Computed values

| Compound | Symmetry | System | Method | Remark | Result |
|---|---|---|---|---|---|
| Al₂CuCo₂ | #166 | - | DFT-PBE | doubtful | smallest first-neighbour distance of cobalt 2.459 Å |
| Cu₂Co₃ | #12 | - | DFT-PBEsol | - | smallest first-neighbour distance of cobalt 2.412 Å; longest Co–neighbour distance in the first coordination sphere 2.581 Å |
| Zr2CoCu | Pm | - | DFT-PBEsol | - | smallest first-neighbour distance of cobalt 2.576 Å; longest Co–neighbour distance in the first coordination sphere 2.748 Å |
| Mo2Ru3Co | Cm | - | DFT-PBE | - | smallest first-neighbour distance of cobalt 2.615 Å; longest Co–neighbour distance in the first coordination sphere 2.744 Å |
| CoAl (cobalt monoaluminide) | #12 | - | DFT-PBE | - | smallest first-neighbour distance of cobalt 2.410 Å; longest Co–neighbour distance in the first coordination sphere 3.033 Å |
| NiCoTe₂ | #164 | -2% axial strain in the [0001] direction | DFT-PBE | doubtful | smallest first-neighbour distance of cobalt 2.591 Å; longest Co–neighbour distance in the first coordination sphere 2.619 Å |
| Cu₂AgCo₂ | #12 | - | DFT-PBEsol | - | smallest first-neighbour distance of cobalt 2.461 Å; longest Co–neighbour distance in the first coordination sphere 2.857 Å |
| Co₄B₃ | #15 | - | DFT-PBE | - | smallest first-neighbour distance of cobalt 1.998 Å; longest Co–neighbour distance in the first coordination sphere 2.237 Å |
| NiCoGeSi | #4 | - | DFT-PBEsol | - | smallest first-neighbour distance of cobalt 2.300 Å; longest Co–neighbour distance in the first coordination sphere 2.840 Å |
| Li4CuCoO4 | P2/m | - | DFT-PBE | - | smallest first-neighbour distance of cobalt 1.897 Å; longest Co–neighbour distance in the first coordination sphere 1.897 Å |